formula & system & theory & remark & result \\
\hline
gaseous RuH2(CO)3 & name: tricarbonyldihydridoruthenium & binary-encounter-Bethe (BEB) theory on Hartree-Fock orbitals with an ωB97M-V threshold & not checked against measurements; Hartree-Fock's electronic state may differ from DFT's & maximum total electron-impact ionization cross section 13.5 Å²; electron impact energy at maximum σ$_{ion}$ 89 eV \\
gaseous FeBr(CO)2 & name: bromodicarbonyliron & binary-encounter-Bethe (BEB) theory on Hartree-Fock orbitals with an ωB97M-V threshold & not checked against measurements; Hartree-Fock's electronic state may differ from DFT's; a ground state's spin is unsure & maximum total electron-impact ionization cross section 11.7 Å²; electron impact energy at maximum σ$_{ion}$ 82 eV \\
gaseous SiI(OMe)3 & name: iodotrimethoxysilane & binary-encounter-Bethe (BEB) theory on Hartree-Fock orbitals with an ωB97M-V threshold & not checked against measurements & maximum total electron-impact ionization cross section 19.7 Å²; electron impact energy at maximum σ$_{ion}$ 76 eV \\
gaseous GaOI & name: iodooxogallium & binary-encounter-Bethe (BEB) theory on Hartree-Fock orbitals with an ωB97M-V threshold & not checked against measurements & maximum total electron-impact ionization cross section 9.14 Å²; electron impact energy at maximum σ$_{ion}$ 71 eV \\
gaseous Ru(CO) & name: carbonylruthenium & binary-encounter-Bethe (BEB) theory on Hartree-Fock orbitals with an ωB97M-V threshold & not checked against measurements; Hartree-Fock's electronic state may differ from DFT's & maximum total electron-impact ionization cross section 9.38 Å²; electron impact energy at maximum σ$_{ion}$ 78 eV \\
gaseous MgCp2 & name: bis(cyclopentadienyl)magnesium & binary-encounter-Bethe (BEB) theory on Hartree-Fock orbitals with an ωB97M-V threshold & not checked against measurements & maximum total electron-impact ionization cross section 24.2 Å²; electron impact energy at maximum σ$_{ion}$ 70 eV \\
gaseous NC4H8 & name: the neutral radical of the pyrrolidino ligand & binary-encounter-Bethe (BEB) theory on Hartree-Fock orbitals with an ωB97M-V threshold & - & maximum total electron-impact ionization cross section 11.6 Å² \\
gaseous MoCp2Me & name: bis(cyclopentadienyl)(methyl)molybdenum & binary-encounter-Bethe (BEB) theory on Hartree-Fock orbitals with an ωB97M-V threshold & not checked against measurements; Hartree-Fock's electronic state may differ from DFT's & maximum total electron-impact ionization cross section 30.5 Å²; electron impact energy at maximum σ$_{ion}$ 72 eV \\
gaseous Mo(CO)6 & name: hexacarbonylmolybdenum & binary-encounter-Bethe (BEB) theory on Hartree-Fock orbitals with an ωB97M-V threshold & not checked against measurements; its ionization threshold is unsure; Hartree-Fock's electronic state may differ from DFT's & maximum total electron-impact ionization cross section 20.3 Å²; electron impact energy at maximum σ$_{ion}$ 92 eV \\
gaseous Ga(OH)2 & name: dihydroxogallium & binary-encounter-Bethe (BEB) theory on Hartree-Fock orbitals with an ωB97M-V threshold & not checked against measurements & maximum total electron-impact ionization cross section 6.36 Å²; electron impact energy at maximum σ$_{ion}$ 92 eV \\
gaseous CF3CF=CH2 & name: 2,3,3,3-tetrafluoropropene & binary-encounter-Bethe (BEB) theory on Hartree-Fock orbitals with an ωB97M-V threshold & - & maximum total electron-impact ionization cross section 8.64 Å² \\
gaseous Zn(OSiMe3) & name: (trimethylsiloxo)zinc & binary-encounter-Bethe (BEB) theory on Hartree-Fock orbitals with an ωB97M-V threshold & not checked against measurements & maximum total electron-impact ionization cross section 16.0 Å²; electron impact energy at maximum σ$_{ion}$ 76 eV \\
gaseous GaH(NMe2)2 & name: bis(dimethylamido)hydridogallium & binary-encounter-Bethe (BEB) theory on Hartree-Fock orbitals with an ωB97M-V threshold & not checked against measurements & maximum total electron-impact ionization cross section 18.7 Å²; electron impact energy at maximum σ$_{ion}$ 76 eV \\
gaseous Al(C5Me5) & name: (pentamethylcyclopentadienyl)aluminium & binary-encounter-Bethe (BEB) theory on Hartree-Fock orbitals with an ωB97M-V threshold & not checked against measurements & maximum total electron-impact ionization cross section 27.0 Å²; electron impact energy at maximum σ$_{ion}$ 69 eV \\
gaseous TiCl2(NMe2)2 & name: dichlorobis(dimethylamido)titanium & binary-encounter-Bethe (BEB) theory on Hartree-Fock orbitals with an ωB97M-V threshold & not checked against measurements; Hartree-Fock's electronic state may differ from DFT's & maximum total electron-impact ionization cross section 24.1 Å²; electron impact energy at maximum σ$_{ion}$ 76 eV \\
gaseous SiMe2(OSiMe3)2 & name: octamethyltrisiloxane & binary-encounter-Bethe (BEB) theory on Hartree-Fock orbitals with an ωB97M-V threshold & - & maximum total electron-impact ionization cross section 33.7 Å² \\
gaseous Al(vinyl)3 & name: trivinylaluminium & binary-encounter-Bethe (BEB) theory on Hartree-Fock orbitals with an ωB97M-V threshold & not checked against measurements & maximum total electron-impact ionization cross section 17.5 Å²; electron impact energy at maximum σ$_{ion}$ 69 eV \\
gaseous SnCl3(NHtBu) & name: (tert-butylamido)trichlorotin & binary-encounter-Bethe (BEB) theory on Hartree-Fock orbitals with an ωB97M-V threshold & not checked against measurements & maximum total electron-impact ionization cross section 24.1 Å²; electron impact energy at maximum σ$_{ion}$ 74 eV \\
gaseous MoCl5(OH) & name: pentachloro(hydroxo)molybdenum & binary-encounter-Bethe (BEB) theory on Hartree-Fock orbitals with an ωB97M-V threshold & not checked against measurements; Hartree-Fock's electronic state may differ from DFT's & maximum total electron-impact ionization cross section 20.1 Å²; electron impact energy at maximum σ$_{ion}$ 76 eV \\
gaseous TaO(OH)3 & name: trihydroxooxotantalum & binary-encounter-Bethe (BEB) theory on Hartree-Fock orbitals with an ωB97M-V threshold & not checked against measurements; Hartree-Fock's electronic state may differ from DFT's & maximum total electron-impact ionization cross section 10.3 Å²; electron impact energy at maximum σ$_{ion}$ 96 eV \\
gaseous PO2Cl & name: chlorodioxophosphorus & binary-encounter-Bethe (BEB) theory on Hartree-Fock orbitals with an ωB97M-V threshold & not checked against measurements & maximum total electron-impact ionization cross section 7.40 Å²; electron impact energy at maximum σ$_{ion}$ 90 eV \\
gaseous PH2(tBu) & name: (tert-butyl)phosphine & binary-encounter-Bethe (BEB) theory on Hartree-Fock orbitals with an ωB97M-V threshold & not checked against measurements & maximum total electron-impact ionization cross section 14.8 Å²; electron impact energy at maximum σ$_{ion}$ 70 eV \\
gaseous SiH3(NSi2H6) & name: trisilylamine (TSA) & binary-encounter-Bethe (BEB) theory on Hartree-Fock orbitals with an ωB97M-V threshold & not checked against measurements & maximum total electron-impact ionization cross section 13.8 Å²; electron impact energy at maximum σ$_{ion}$ 66 eV \\
gaseous PtF4 & name: platinum tetrafluoride & binary-encounter-Bethe (BEB) theory on Hartree-Fock orbitals with an ωB97M-V threshold & not checked against measurements; Hartree-Fock's electronic state may differ from DFT's & maximum total electron-impact ionization cross section 7.54 Å²; electron impact energy at maximum σ$_{ion}$ 123 eV \\
gaseous ClO2F & name: fluorodioxochlorine & binary-encounter-Bethe (BEB) theory on Hartree-Fock orbitals with an ωB97M-V threshold & not checked against measurements & maximum total electron-impact ionization cross section 5.69 Å²; electron impact energy at maximum σ$_{ion}$ 110 eV \\
gaseous RhCp(CO)(NCMe) & name: (acetonitrile)(carbonyl)(cyclopentadienyl)rhodium & binary-encounter-Bethe (BEB) theory on Hartree-Fock orbitals with an ωB97M-V threshold & not checked against measurements; Hartree-Fock's electronic state may differ from DFT's & maximum total electron-impact ionization cross section 25.8 Å²; electron impact energy at maximum σ$_{ion}$ 78 eV \\
gaseous MoO2Cl(OMe) & name: chloro(methoxo)dioxomolybdenum & binary-encounter-Bethe (BEB) theory on Hartree-Fock orbitals with an ωB97M-V threshold & not checked against measurements; Hartree-Fock's electronic state may differ from DFT's & maximum total electron-impact ionization cross section 12.9 Å²; electron impact energy at maximum σ$_{ion}$ 90 eV \\
gaseous MoCp(CO)2(NO) & name: dicarbonyl(cyclopentadienyl)(nitrosyl)molybdenum & binary-encounter-Bethe (BEB) theory on Hartree-Fock orbitals with an ωB97M-V threshold & not checked against measurements; its ionization threshold is unsure; Hartree-Fock's electronic state may differ from DFT's & maximum total electron-impact ionization cross section 23.3 Å²; electron impact energy at maximum σ$_{ion}$ 82 eV \\
gaseous GaHFCl & name: chlorofluorohydridogallium & binary-encounter-Bethe (BEB) theory on Hartree-Fock orbitals with an ωB97M-V threshold & not checked against measurements & maximum total electron-impact ionization cross section 6.83 Å²; electron impact energy at maximum σ$_{ion}$ 86 eV \\
gaseous Nb(OH)3 & name: trihydroxoniobium & binary-encounter-Bethe (BEB) theory on Hartree-Fock orbitals with an ωB97M-V threshold & not checked against measurements; Hartree-Fock's electronic state may differ from DFT's; a ground state's spin is unsure & maximum total electron-impact ionization cross section 10.7 Å²; electron impact energy at maximum σ$_{ion}$ 82 eV \\
gaseous Te(SiMe3)Cl & name: chloro(trimethylsilyl)tellurium & binary-encounter-Bethe (BEB) theory on Hartree-Fock orbitals with an ωB97M-V threshold & not checked against measurements & maximum total electron-impact ionization cross section 20.1 Å²; electron impact energy at maximum σ$_{ion}$ 65 eV \\
gaseous SnCl2(OEt) & name: dichloro(ethoxo)tin & binary-encounter-Bethe (BEB) theory on Hartree-Fock orbitals with an ωB97M-V threshold & not checked against measurements & maximum total electron-impact ionization cross section 15.9 Å²; electron impact energy at maximum σ$_{ion}$ 74 eV \\